Simulation summary

hybrid DFT (HSE06) gives the neutral point defect Mg_Y in Mg₄YPt₂ [No. 136] (28-atom supercell, elemental reference states) (remark: doubtful: it includes the strain energy of another functional's geometry) a formation energy E_f of 1.29 eV.
DFT-PBEsol predicts that the neutral point defect Ta_In (next to 6 In and 6 Ta) in TaNbInC [No. 187] (32-atom supercell, elemental reference states) has a formation energy E_f of 0.46 eV.
DFT (r2SCAN) predicts that the neutral point defect Bi_La (site 1 of 3) in La₇Bi₃N₂ [No. 139] (24-atom supercell, elemental reference states) has a formation energy E_f of 0.19 eV.
DFT-PBEsol predicts that a neutral Ga-on-Mg antisite (13-fold site) in Mg4GaSn3 [P4/mmm] (32-atom cell, from the pure elements) has a formation energy E_f of 0.36 eV.
SevenNet-l3i5 (machine-learned potential) gives a neutral Nb-on-Co antisite in NbRuCoNi [Pmmm] (32-atom cell, from the pure elements) a formation energy E_f of -0.04 eV.
MACE-MPA-0 (machine-learned potential) gives the neutral point defect Nᵢ in Mg₇In [No. 12] (32-atom simulation cell, Mg-rich chemical potentials) a formation energy E_f of -0.69 eV.
LAK predicts that the neutral point defect Vac_Si (site 4 of 4) in GeSi₂ [No. 38] (36-atom simulation cell, Ge-rich chemical potentials) (remark: doubtful: it includes the strain energy of another functional's geometry) has a formation energy E_f of 3.41 eV.
DFT-PBEsol gives the neutral point defect Va_Ta in TaVO₅ [No. 26] (28-atom supercell, elemental reference states) a formation energy E_f of 16.78 eV.
DFT-PBEsol predicts that a neutral Cd vacancy in CdZn2S2Te [P3m1] (24-atom cell, from the pure elements) (remark: doubtful) has a formation energy E_f of 2.72 eV.
MS-PBEl predicts that the neutral point defect Sᵢ in Pb₄SSe₃ [No. 25] (32-atom supercell, elemental reference states) (remark: doubtful: it includes the strain energy of another functional's geometry) has a formation energy E_f of 1.63 eV.
DFT (r2SCAN) predicts that a neutral Sr interstitial in Sr2IrNi [R3m] (28-atom cell, from the pure elements) has a formation energy E_f of 1.95 eV.
SevenNet-0 (machine-learned potential) predicts that the neutral point defect P_Cu in UCu₂P₂O₁₀ [No. 12] (30-atom supercell, elemental reference states) has a formation energy E_f of -0.67 eV.